We ran GGA-PBE on HZO (space group I41/a, #88) (uniaxially strained by +1% along [001], zero transverse strain) and found that its mean distance to the nearest neighbour is 2.061 Å, its shortest distance from O to its first shell of neighbours is 2.058 Å and its longest distance from O to its first shell of neighbours is 2.079 Å.

We ran GGA-PBEsol on Zn3Mg2S5 (space group R3m, #160) (biaxially strained by +3% in the (0001) plane, cell otherwise fixed) and found that its mean distance to the nearest neighbour is 2.385 Å, its shortest distance from Mg to its first shell of neighbours is 2.444 Å and its longest distance from Mg to its first shell of neighbours is 2.485 Å.